interstitial H in amorphous In-Hf-Zn oxide (In:Hf:Zn = 3:1:2), 145-atom sample no. 1 | HISS (remark: a learned potential made the glass; not checked against measurements) | transition level below conduction band (+1/-1, between each charge's most stable site, counting only the hydride at -1) -0.02 eV | transition level below conduction band (+1/-1, between each charge's most stable site) 0.34 eV
V_O in amorphous Ga-Zn-O (Ga:Zn = 1:5 at. ratio), sample-averaged | r²SCAN (remark: a learned potential made the glass; not checked against measurements; the RPA puts such levels lower in energy) | transition level below conduction band (+2/0, between each charge's most stable site) -0.22 eV
3R-MoS₂ in R3m, Hᵢ | DD-RSH-CAM (remark: a charge may not be stable; a lower state may be missing; not checked against measurements) | transition level below conduction band (0/-1) 0.22 eV
oxygen interstitial (O_i) in amorphous In₂O₃, site hosting a peroxo group at defect charge 0, one O bound to two In (2.21, 2.42 Å) and the other to three In (2.25, 2.32, 2.56 Å) | DD-PBE0 (remark: a learned potential made the glass; not checked against measurements, and a related check on crystals missed; a single hole may be bound too weakly; one site in one model) | transition level below conduction band (0/-1) 0.93 eV | transition level below conduction band (-1/-2) 1.29 eV | transition level above valence band (0/-1) 1.57 eV | transition level above valence band (-1/-2) 1.21 eV
interstitial O in amorphous InGaZnO4, at a site where it rests at charge 0 as a peroxide ion, with O bonded to Ga at 2.05 Å, and O bonded to In at 2.15 Å, In at 2.21 Å, In at 2.65 Å | DD-PBE0 (remark: a learned potential made the glass; not checked against measurements, and a related check on crystals missed; a single hole may be bound too weakly; one site in one model; includes a lasting rearrangement of the glass) | transition level below conduction band (-1/-2) 1.57 eV | transition level above valence band (-1/-2) 1.85 eV
self-trapped holes (a peroxide at charge +2) in amorphous Ga-Zn oxide (Ga:Zn = 2:1), on atoms within a few Å of an O site at the top of the valence band, originally bonded to Ga at 1.82 Å, Zn at 1.85 Å, Zn at 1.91 Å | r²SCAN (remark: a learned potential made the glass; not checked against measurements, and a related check on crystals missed; one site in one model; the holes would rather be in the valence band) | transition level below conduction band (+2/0) 2.07 eV | transition level above valence band (+2/0) -0.13 eV
cubic ZnTe, Cᵢ | r2SCAN+rVV10 with HSE06 band edges (remark: a lower state may be missing; spin-orbit coupling matters here, and is left out) | transition level below conduction band (-1/-2) 0.46 eV
oxygen interstitial (O_i) in amorphous Ga₂O₃, site where the 0 charge state forms a peroxide anion, each O coordinated to two Ga, at 1.97 and 1.98 Å for one O and 1.94 and 1.95 Å for the other | r²SCAN (remark: a learned potential made the glass; not checked against measurements, and a related check on crystals missed; a single hole may be bound too weakly; one site in one model; includes a lasting rearrangement of the glass) | transition level below conduction band (-1/-2) 1.60 eV | transition level above valence band (-1/-2) 0.81 eV